[HSE06 hybrid DFT] AcCuOSe (P4/nmm): volume = 19.5 Å³ per atom